Calculations on TaSTe in P-6m2 with rev-vdW-DF2 (remark: doubtful: it includes the strain energy of another functional's geometry) yield a formation enthalpy of -0.68 eV atom⁻¹.
Calculations on trigonal Sn4SiSe10 in P-3m1, #164 with MACE-MPA-0+D3(BJ) (machine-learned potential) yield a lowest Γ-point phonon frequency excluding acoustic modes (imaginary reported as negative) of 11.32 cm-1.
Calculations on cubic ZnTi3 in Pm-3m, #221 (lattice fixed to that of Ti3Au) with DFT-r2SCAN yield an average vF of 1.896 10⁵ m/s, a Hill-averaged shear modulus GH of 51.03 GPa, a Hill-averaged Young's modulus of 130.8 GPa, an elastic modulus C11 of 159.9 GPa, an elastic modulus C12 of 69.30 GPa and an elastic modulus C44 of 55.24 GPa.
With DFT-PBE, we obtain for Ca2CuFe2P4 in Ibam a formation enthalpy of -0.73 eV atom⁻¹.
With DFT-PBE, we obtain for trigonal Cu2MgS2Se in P3m1, #156 a mean atomic volume of 20.4 Å³/atom.
With Tersoff (force field), we obtain for tetragonal GeSi5 in I-4m2, #119 ((001)-plane biaxial strain: -1.5%) (remark: without LO-TO splitting) a highest Γ-point phonon frequency of 537 cm-1.
Calculations on a sheet of Ge2PtS3Se3 with HSE06@PBE (remark: doubtful) yield an electron affinity of 4.83 eV.
Calculations on monoclinic Ir2CoRh in C2/m, #12 with DFT-PBEsol (remark: not the ground state) yield a crystal density of 17.26 g/cc, a mean nearest-neighbor separation of 2.612 Å, a cell parameter a of 8.732 Å, a unit-cell edge length b of 2.666 Å, a c-axis length of 4.593 Å and a β (conventional cell) of 100.6 degrees.